When an O atom (bonded to 3 In and 1 Ga; 3.32 Å from the defect) at an O vacancy holding two H (charge +2; as one H on metal and a hydroxyl; the missing O was bonded to 2 In and 2 Ga; nearest metals Ga at 1.9 Å, In at 2.2 Å, In at 2.3 Å, Ga at 3.3 Å and Ga at 3.5 Å) in amorphous ternary oxide containing indium and gallium in a mole ratio of 2 to 1 is calculated with r2SCAN (remark: not checked against measurements; a learned potential made the glass; without the cell's charged background, about 0.2 eV higher per unit of positive charge; with the core hole its sign may differ), the initial-state O 1s binding-energy shift (relative to its element's mean in the defect-free film) is 0.25 eV and the initial-state O 1s binding-energy shift (relative to the same atom without the defect) is 0.09 eV. When an O atom (bonded to 4 In; 3.53 Å from the defect) (the higher in shift of 2 such) at interstitial H (charge +1; as a hydroxyl; nearest metals In at 2.6 Å, In at 2.7 Å, In at 2.8 Å, In at 2.9 Å and In at 3.0 Å) in amorphous ternary oxide containing indium and zinc in a mole ratio of 2 to 1 is calculated with r2SCAN (remark: not checked against measurements; a learned potential made the glass; without the cell's charged background, about 0.2 eV higher per unit of positive charge; with the core hole its sign may differ), the initial-state O 1s binding-energy shift (relative to its element's mean in the defect-free film) is 0.40 eV and the initial-state O 1s binding-energy shift (relative to the same atom without the defect) is 0.16 eV. We ran r2SCAN on an O atom (bonded to 3 Ga; 3.48 Å from the defect) (the lower in shift of 2 such) at an O vacancy (charge +2; the missing O was bonded to 3 Ga; nearest metals Ga at 2.2 Å, Ga at 2.6 Å, Ga at 2.9 Å, Ga at 3.1 Å and Ga at 3.1 Å) in amorphous ternary oxide containing indium and gallium in a mole ratio of 1 to 5 (remark: not checked against measurements; a learned potential made the glass; without the cell's charged background, about 0.2 eV higher per unit of positive charge; with the core hole its sign may differ) and found that its initial-state O 1s binding-energy shift (relative to its element's mean in the defect-free film) is 0.45 eV and its initial-state O 1s binding-energy shift (relative to the same atom without the defect) is 0.13 eV. When an O atom (bonded to 2 Ga and 1 Zn; 3.54 Å from the defect) at interstitial H (charge +1; as a hydroxyl; nearest metals Zn at 2.3 Å, Ga at 2.4 Å, Zn at 2.5 Å, Ga at 2.7 Å and Ga at 3.2 Å) in amorphous ternary oxide containing gallium and zinc in a mole ratio of 2 to 1 is calculated with r2SCAN (remark: not checked against measurements; a learned potential made the glass; includes a lasting rearrangement of the glass; without the cell's charged background, about 0.2 eV higher per unit of positive charge; with the core hole its sign may differ), the initial-state O 1s binding-energy shift (relative to its element's mean in the defect-free film) is -0.15 eV and the initial-state O 1s binding-energy shift (relative to the same atom without the defect) is 0.08 eV. We ran r2SCAN on an O atom (bonded to 2 In and 1 Ga; to 3 In and 1 Ga without the defect; 2.11 Å from the defect) at interstitial H (charge +1; as a hydroxyl; nearest metals Ga at 2.5 Å, In at 2.5 Å, In at 2.6 Å, In at 2.6 Å and In at 3.1 Å) in amorphous ternary oxide containing indium and gallium in a mole ratio of 3 to 1 (remark: not checked against measurements; a learned potential made the glass; without the cell's charged background, about 0.2 eV higher per unit of positive charge; with the core hole its sign may differ) and found that its initial-state O 1s binding-energy shift (relative to its element's mean in the defect-free film) is 0.00 eV and its initial-state O 1s binding-energy shift (relative to the same atom without the defect) is -0.38 eV. We ran r2SCAN on an O atom (neighbours Zn at 1.90 Å (which has 4 O), Zn at 1.92 Å (4 O), Zn at 1.96 Å (4 O), Zn at 2.34 Å (4 O); 2.35 Å from the defect) at an O vacancy (charge 0; the missing O was bonded to 1 Ga and 3 Zn; nearest metals Zn at 1.5 Å, Ga at 1.6 Å, Zn at 2.0 Å, Zn at 2.7 Å and Zn at 3.5 Å) in In-Ga-Zn oxide (amorphous, 1:3:6 metal atomic ratio) (remark: not checked against measurements; a learned potential made the glass; with the core hole its sign may differ) and found that its initial-state O 1s binding-energy shift (relative to its element's mean in the defect-free film) is 0.19 eV and its initial-state O 1s binding-energy shift (relative to the same atom without the defect) is 0.79 eV. When an O atom (bonded to 2 In, 1 Ga and 1 Zn; to 1 In, 1 Ga and 1 Zn without the defect; 3.05 Å from the defect) at an O vacancy holding one H (charge -1; as H on metal; the missing O was bonded to 2 In and 1 Ga; nearest metals Zn at 1.6 Å, Ga at 1.7 Å, In at 2.3 Å, In at 2.5 Å and In at 3.7 Å) in In-Ga-Zn oxide (amorphous, 1:2:1 metal atomic ratio) is calculated with r2SCAN (remark: not checked against measurements; a learned potential made the glass; metals trap two of the electrons, and in HSE06 such forms are almost never as stable as charge +1; without the cell's charged background, about 0.2 eV higher per unit of positive charge; with the core hole its sign may differ), the initial-state O 1s binding-energy shift (relative to its element's mean in the defect-free film) is 0.28 eV and the initial-state O 1s binding-energy shift (relative to the same atom without the defect) is 0.43 eV. We ran r2SCAN on an O atom (bonded to 1 Ga and 3 Zn; 2.01 Å from the defect) at interstitial H (charge -1; as a hydroxyl; nearest metals Zn at 2.4 Å, Zn at 2.4 Å, Zn at 2.4 Å, Ga at 2.6 Å and In at 2.7 Å) in amorphous In-Ga-Zn oxide (In:Ga:Zn = 5:1:6) (remark: not checked against measurements; a learned potential made the glass; it may ionize in a larger cell; metals trap two of the electrons, and in HSE06 such forms are almost never as stable as charge +1; includes a lasting rearrangement of the glass; without the cell's charged background, about 0.2 eV higher per unit of positive charge; with the core hole its sign may differ) and found that its initial-state O 1s binding-energy shift (relative to its element's mean in the defect-free film) is -0.07 eV and its initial-state O 1s binding-energy shift (relative to the same atom without the defect) is 0.18 eV. When an O atom (bonded to 2 In and 1 Zn; 3.13 Å from the defect) at an O vacancy holding one H (charge +1; as H on metal; the missing O was bonded to 3 In; nearest metals In at 2.1 Å, In at 2.2 Å, In at 2.6 Å, Ga at 2.7 Å and Ga at 3.2 Å) in In-Ga-Zn oxide (amorphous, 2:1:3 metal atomic ratio) is calculated with r2SCAN (remark: not checked against measurements; a learned potential made the glass; without the cell's charged background, about 0.2 eV higher per unit of positive charge; with the core hole its sign may differ), the initial-state O 1s binding-energy shift (relative to its element's mean in the defect-free film) is -0.05 eV and the initial-state O 1s binding-energy shift (relative to the same atom without the defect) is 0.18 eV. When an O atom (bonded to 2 In and 1 Zn; 2.99 Å from the defect) at an O vacancy with one H 4.0 Å away (charge -1; as H on metal; the missing O was bonded to 4 In; the metals nearest to the vacant site are In at 1.7 Å, In at 1.9 Å, In at 2.0 Å, Zn at 3.7 Å and Ga at 3.8 Å) in amorphous In-Ga-Zn oxide (In:Ga:Zn = 4:1:1) is calculated with r2SCAN (remark: not checked against measurements; a learned potential made the glass; metals trap two of the electrons, and in HSE06 such forms are almost never as stable as charge +1; without the cell's charged background, about 0.2 eV higher per unit of positive charge; with the core hole its sign may differ), the initial-state O 1s binding-energy shift (relative to its element's mean in the defect-free film) is -0.16 eV and the initial-state O 1s binding-energy shift (relative to the same atom without the defect) is 0.19 eV. We ran r2SCAN on an O atom (bonded to 3 Ga; 3.36 Å from the defect) at interstitial H (charge -1; as a hydroxyl; nearest metals Ga at 2.4 Å, Ga at 2.6 Å, Zn at 2.7 Å, Ga at 3.0 Å and Ga at 3.2 Å) in amorphous ternary oxide containing gallium and zinc in a mole ratio of 5 to 1 (remark: not checked against measurements; a learned potential made the glass; metals trap two of the electrons; includes a lasting rearrangement of the glass; without the cell's charged background, about 0.2 eV higher per unit of positive charge; with the core hole its sign may differ) and found that its initial-state O 1s binding-energy shift (relative to its element's mean in the defect-free film) is -0.30 eV and its initial-state O 1s binding-energy shift (relative to the same atom without the defect) is -0.42 eV. We ran r2SCAN on an O atom (bonded to 1 In, 1 Ga and 2 Zn; 3.53 Å from the defect) at interstitial H (charge +1; as a hydroxyl; nearest metals Ga at 2.5 Å, In at 2.6 Å, Ga at 2.7 Å, In at 2.9 Å and Ga at 2.9 Å) in amorphous In-Ga-Zn oxide (In:Ga:Zn = 2:3:1) (remark: not checked against measurements; a learned potential made the glass; without the cell's charged background, about 0.2 eV higher per unit of positive charge; with the core hole its sign may differ) and found that its initial-state O 1s binding-energy shift (relative to its element's mean in the defect-free film) is 0.66 eV and its initial-state O 1s binding-energy shift (relative to the same atom without the defect) is 0.04 eV. When an O atom (bonded to 2 In and 2 Zn; 3.29 Å from the defect) at interstitial H (charge -1; as H on metal; nearest metals Zn at 1.6 Å, Zn at 1.7 Å, Zn at 3.2 Å, Zn at 3.2 Å and Zn at 3.2 Å) in amorphous ternary oxide containing indium and zinc in a mole ratio of 1 to 2 is calculated with r2SCAN (remark: not checked against measurements; a learned potential made the glass; usually not the lowest form at this charge; without the cell's charged background, about 0.2 eV higher per unit of positive charge; with the core hole its sign may differ), the initial-state O 1s binding-energy shift (relative to its element's mean in the defect-free film) is -0.17 eV and the initial-state O 1s binding-energy shift (relative to the same atom without the defect) is -0.04 eV. We ran r2SCAN on an O atom (neighbours In at 2.04 Å (which has 6 O), In at 2.10 Å (5 O), In at 2.10 Å (6 O); 2.81 Å from the defect) at an O vacancy holding one H (charge +1; as H on metal; the missing O was bonded to 2 In, 1 Ga and 1 Zn; nearest metals Ga at 1.7 Å, In at 2.2 Å, In at 2.3 Å, Zn at 2.7 Å and Ga at 3.2 Å) in In-Ga-Zn oxide (amorphous, 3:1:1 metal atomic ratio) (remark: not checked against measurements; a learned potential made the glass; includes a lasting rearrangement of the glass; without the cell's charged background, about 0.2 eV higher per unit of positive charge; with the core hole its sign may differ) and found that its initial-state O 1s binding-energy shift (relative to its element's mean in the defect-free film) is -0.64 eV and its initial-state O 1s binding-energy shift (relative to the same atom without the defect) is -0.31 eV. When an O atom (bonded to 2 In, 1 Ga and 1 Zn; 2.59 Å from the defect) at an O vacancy holding two H (charge 0; as two H on metals; the missing O was bonded to 2 In, 1 Ga and 1 Zn; nearest metals Zn at 2.1 Å, Ga at 2.1 Å, In at 2.2 Å, In at 2.3 Å and In at 3.4 Å) in In-Ga-Zn oxide (amorphous, 5:1:3 metal atomic ratio) is calculated with r2SCAN (remark: not checked against measurements; a learned potential made the glass; with the core hole its sign may differ), the initial-state O 1s binding-energy shift (relative to its element's mean in the defect-free film) is -0.15 eV and the initial-state O 1s binding-energy shift (relative to the same atom without the defect) is -0.20 eV. We ran r2SCAN on an O atom (bonded to 3 In and 1 Ga; 2.46 Å from the defect) at an O vacancy holding one H (charge -1; as H on metal; the missing O was bonded to 1 In and 2 Ga; nearest metals Ga at 1.6 Å, Ga at 1.6 Å, In at 2.3 Å, In at 3.4 Å and Ga at 3.6 Å) in amorphous ternary oxide containing indium and gallium in a mole ratio of 1 to 1 (remark: not checked against measurements; a learned potential made the glass; metals trap two of the electrons, and in HSE06 such forms are almost never as stable as charge +1; without the cell's charged background, about 0.2 eV higher per unit of positive charge; with the core hole its sign may differ) and found that its initial-state O 1s binding-energy shift (relative to its element's mean in the defect-free film) is -0.20 eV and its initial-state O 1s binding-energy shift (relative to the same atom without the defect) is -0.39 eV.